We ran EAM (force field) on Al5Ni (P4/mmm) (remark: without LO-TO splitting) and found that its highest Γ-point phonon frequency is 318 1/cm.

When a neutral vacant Nb site (Va(Nb)) (site 2 of 4) in MoNb7 (P4/mmm) (32-atom cell, Nb-rich) is calculated with r2SCAN+SOC (remark: doubtful: it includes the strain energy of another functional's geometry), the E_form is 3.03 eV.

When the (100) FeMnYSi2 surface (I-4m2) (7.7 Å film) is calculated with mBEEF, the calculated electronic band gap is 0.00 eV.

When a neutral Na-on-Ba antisite (Na(Ba)) in Na3Ba3PBi2 (P31m) (27-atom cell, from the pure elements) is calculated with GGA-PBEsol, the E_form is 1.75 eV.

We ran r2SCAN meta-GGA on a neutral vacant W site (Va(W)) (site 3 of 4) in W4Ti2CN5 (P3m1) (48-atom cell) and found that its DOS within ~0.4 eV of EF is 0.421 states/eV per atom.

We ran GGA-PBEsol on the (111) ReTl2Cl6 surface (Fm-3m) (22.5 Å film) (remark: not the ground state) and found that its valence band maximum below the vacuum level is 5.55 eV.

When the (101) Pd3CoFe2 surface (P4/mmm) (10.3 Å film) is calculated with vdW-DF-cx, the E_vac − EF is 4.30 eV.

When the (001) surface of CoNi2 (I41/amd) (20.7 Å film) is calculated with BEEF-vdW, the E_vac − EF is 4.84 eV.

We ran r2SCAN meta-GGA on the (101) Mg2GeSe4 surface (I-42m) (10.5 Å film) and found that its valence band maximum below the vacuum level is 6.40 eV.

We ran HSE06 hybrid DFT on the (10-10) Zn2BeSTe2 surface (P63mc) (6.9 Å film) and found that its electron affinity (EA) is 3.18 eV.

We ran HISS on UPt3 (P63/mmc) and found that its net spin moment is 0.45 μB per atom.

We ran HSE03 on the (10-10) Bi2RhMg6 surface (P-62m) (7.0 Å film) and found that its DOS within ~0.2 eV of EF is 0.162 states/eV per atom.

When a neutral Ga vacancy (site 1 of 3) in GaAlAs2 (Pm) (48-atom cell, from the pure elements) is calculated with r2SCAN+SOC (remark: doubtful: it includes the strain energy of another functional's geometry), the E_form is 4.13 eV.

As measured, CeO2 (Fm-3m) has a mean surface energy of 1.16 J/m² (surface enthalpy, anhydrous surface, averaged over facets, calorimetry on nanoparticles). When a (111) slab of ceria (ceric oxide) (9.3 Å film) is calculated with HISS (remark: doubtful: it includes the strain energy of another functional's geometry), the surface energy per unit area is 0.90 J m-2.

We ran HSE12 on the (001) Nb2Ta9 surface (C2/m) (10.9 Å film) and found that its DOS within ~0.2 eV of EF is 0.911 states/eV per atom.

We ran HSE06 hybrid DFT on a Pb dopant on a Bi site (Pb(Bi)) in a sheet of Bi2NiF8 (1 in 6) (remark: not the ground state) and found that its calculated maximum bandgap in the neighbourhood of the Fermi energy is 3.152 eV, its calculated E_LUMO − E_HOMO is 1.442 eV, its M_tot per cell is 7 μB and its largest local magnetic moment (spin contribution) is 1.802 μB.